{"compound": "Cu1 Ir1 La2 Sn4", "space_group": "No. 38", "system": "193Ir Mössbauer resonance", "method": "DFT (r2SCAN)", "Ir isomer shift δ (vs. Ir metal) [mm/s]": -0.38}